{"compound": "VCu3", "space_group": "Pm-3m", "method": "r²SCAN", "volume [Å³/atom]": 12.6}
{"compound": "ScRh2Si2", "space_group": "I4/mmm", "method": "LDA", "volume [Å³/atom]": 14.9}
{"compound": "hexagonal MoAl3", "space_group": "P6_3/mmc", "method": "GGA-PBEsol", "remark": "without LO-TO splitting", "highest zone-center phonon frequency [cm-1]": 381}
{"compound": "cubic Ti6AuPd", "space_group": "Pm-3", "method": "r2SCAN+SOC", "calculated band gap [eV]": 0.00}
{"compound": "PbLaAuSeTe2", "space_group": "Cmcm", "method": "r²SCAN", "hole mass (harmonic mean over directions) [m_e]": 0.529}
{"compound": "monoclinic Zn3Al", "space_group": "C2/m", "system": "biaxially strained by +1% in the (010) plane", "method": "HISS", "lowest optical phonon at the zone centre (negative if imaginary) [cm⁻¹]": 80.00}
{"compound": "LiAgGa2Se3Te", "space_group": "P1", "method": "GGA-PBEsol", "volume [Å³/atom]": 24.9}
{"compound": "orthorhombic Pt2CuLi", "space_group": "Pmmm", "method": "TM", "formation energy [eV/atom]": -0.22}